Calculated properties

an O vacancy with added 2 H near the interface of amorphous HfO2 on amorphous InGa3Zn2O8, 0.7 Å into the amorphous InGa3Zn2O8 from interface 1 by DFT-HSE06 (remark: one site in one model; one charge is only metastable; the glass itself may hold the carrier; the passivant doesn't stay bonded at the defect; includes a wider rearrangement of the stack; this method missed its lab check) -> E(+4/+2) − EV, with EV of amorphous InGa3Zn2O8 3.04 eV